BaMn2Bi2 in I4/mmm, (100) surface, 9.1 Å film / HSE12 (remark: not the ground state) / calculated band gap: 0.00 eV
Cu7Si in Immm / r2SCAN / lattice parameter a: 5.061 Å / unit cell dimension b: 5.062 Å / cell parameter along the c axis: 7.186 Å / volumetric mass density: 8.531 g/cm^3 / avg. NN distance r_NN: 2.530 Å / mean interatomic distance between silicon and its 12 nearest neighbouring atoms: 2.534 Å
LaGaSe2 in Pmc21 / PBEsol / formation enthalpy: -1.41 eV per atom
Sn3Ge5Se8 in Cm, no. 8 / r2SCAN+rVV10 / formation enthalpy: -0.30 eV per atom
Ti3In2 in R-3m, (0001) surface, 14.6 Å film / PBEsol / E_vac − E_F: 3.38 eV
CaCu4Zn2, (101)-cut slab, roughly 8 angstroms thick, using the ordered phase's crystallographic axes / r2SCAN / E_vac − E_F: 4.42 eV
IrPt in P4/nmm, (100) surface, 8.2 Å film / PBEsol / density of electronic states g(E) within roughly 0.2 eV on either side of the Fermi level: 1.492 states/eV per atom
Cs5KBi2 in P-6m2, no. 187, neutral K_Cs (next to 3 Bi and 6 Cs), vs. pure elements, 32 atoms/cell / r2SCAN+D4 / formation energy: -0.13 eV
h-GaTe, Mn_Te, 1 of 16 replaced / r2SCAN+D3(BJ) / net magnetic moment of the simulation cell (spin only): 3.049 μB / largest local magnetic moment (spin contribution): 4.012 μB
In4Ga2As3Sb3 in Pm / GAM / density of electronic states g(E) within roughly 0.4 eV on either side of the Fermi level: 0.068 states/eV per atom
ScTiNi2 in P4/mmm, Pt substituting for Ni, 6.25% Pt / HSE06 / density of electronic states g(E) within roughly 0.4 eV on either side of the Fermi level: 0.561 states/eV per atom
Al4Ti3C6 in R-3m, no. 166, Hf_Ti (site 2 of 2), 1 of 12 replaced / r2SCAN / density of electronic states g(E) within roughly 0.4 eV on either side of the Fermi level: 0.153 states/eV per atom
(100) Sc2SnO2 surface in I4/mmm, no. 139, 5.3 Å slab / SG4 / density of electronic states g(E) within roughly 0.2 eV on either side of the Fermi level: 0.400 states/eV per atom
PtNi5GeSi5 in Pm, no. 6, neutral v_Ni (site 4 of 5), supercell size: 24 atoms / r2SCAN / mean radial displacement of the defect's first coordination shell (positive outward): -0.018 Å / displacement d_max of the most displaced host atom: 0.113 Å
TiNbMoZn in P4mm, (110) surface, 6.9 Å film / r2SCAN / density of electronic states g(E) within roughly 0.2 eV on either side of the Fermi level: 0.937 states/eV per atom
Cd2ZnS2Te in Cm / HSE06 (remark: doubtful) / hole eff. mass (directional harmonic avg.): 0.580 m_e